Calculated properties

We ran PBEsol on MgCd₃STe₃ (space group Amm2, No. 38) and found that its mean electron mass is 0.08 m_e.
We ran HSE06 on Mg₂NbN₃ (space group Cmcm, No. 63) and found that its theoretical band gap is 2.61 eV.
When InGa₆Sb₅As₂ (space group R3m, No. 160) is calculated with PET-MAD-S 1.6 (machine-learned potential), the elastic constant C44 is 26.95 GPa, the Poisson's ratio (Hill average) is 0.256, the Vickers hardness (empirical estimate) is 4.559 GPa, the longitudinal speed of sound in a polycrystal is 4.100 km/s, the transverse speed of sound in a polycrystal is 2.347 km/s and the elastic Debye temperature is 255.8 K.
When CoAl₂ (space group P6̄2m, No. 189) is calculated with HSE06, the density of states within about 0.2 eV of the Fermi level is 0.236 states/eV per atom.